Calculations on Ta substituting for Ti at the (113) twin boundary in C54 TiSi2 (substituting for Ti 3.5 Å from the boundary plane, one solute atom per 0.72 nm², with a the shortest axis and c the longest) with DFT (r2SCAN) (remark: not checked against measurements) yield a solute segregation energy, referenced to a substitutional site in bulk TiSi2 (negative values favour segregation) of 0.13 eV.